| Crystal | Symmetry | System | Functional | Remark | Result |
|---|---|---|---|---|---|
| CoSi(100) slab with one Ni atom substituted at the Co site 3.0 Å below its Co/Si-terminated surface | - | - | BEEF-vdW on rescaled rev-vdW-DF2 geometries | the same calculation in rev-vdW-DF2 missed its lab check on pure metals | segregation energy (from the like site 4.3 Å deep, negative if this site is favored) -0.02 eV |
| TiSi2 | Fddd | Zr on Ti's site at the stacking fault on (001), with a shift of 1/4[110], axes b < a < c | r²SCAN | not checked against measurements | segregation energy (on the site nearest the fault plane, negative if bound) -0.050 eV; segregation energy (on the lowest site near the fault, negative if bound) -0.071 eV |
| AlN | P63mc | C_N at the (10-10) IDB* inversion domain boundary, defect charge of -1 | PBEsol on r2SCAN geometries | not checked against measurements | segregation energy (on the site nearest the fault plane, negative if bound) 0.061 eV; segregation energy (on the lowest site near the fault, negative if bound) -0.028 eV |
| SiC | P63mc | substitutional P on the C site at the (3,1) single Shockley stacking fault on the (0001) plane, 4H polytype, Zhdanov notation read towards the Si face, charge state +1 | HSE06 on r2SCAN geometries (VASP) | not checked against measurements; uncertain by about 0.005 eV from the potential step across the fault | segregation energy (on the site nearest the fault plane, negative if bound, from the bulk's cubic site, from the side of the polar fault on which the guest's energy is lower) 0.102 eV; segregation energy (on the lowest site near the fault, negative if bound, from the bulk's cubic site, from the side of the polar fault on which the guest's energy is lower) 0.010 eV |
| GaAs | F-43m | C on As's site at the intrinsic stacking fault on (111), charge -1 | HSE06 on r2SCAN geometries (VASP) | not checked against measurements; uncertain by about 0.005 eV from the potential step across the fault | segregation energy (on the site nearest the fault plane, negative if bound, from the side of the polar fault on which the guest's energy is lower) 0.052 eV; segregation energy (on the lowest site near the fault, negative if bound, from the side of the polar fault on which the guest's energy is lower) 0.012 eV |
| Rh | Fm-3m | Bi_Rh at the (111) CTB | RPBE on r2SCAN geometries | not checked against measurements | segregation energy (on the site nearest the fault plane, negative if bound) -0.034 eV; segregation energy (on the lowest site near the fault, negative if bound) -0.039 eV |
| Ru | P63/mmc | Ag on Ru's site at the coherent twin boundary on (10-11) | PBEsol on r2SCAN geometries | not checked against measurements | segregation energy (on the tighter site in the fault plane, negative if bound) -0.070 eV; segregation energy (on the lowest site near the fault, negative if bound) -0.182 eV |
| Si | Fd-3m | Te_Si at the (111) CTB, defect charge of 0 | r2SCAN (VASP) | not checked against measurements | segregation energy (on the site nearest the fault plane, negative if bound) 0.008 eV; segregation energy (on the lowest site near the fault, negative if bound) -0.130 eV |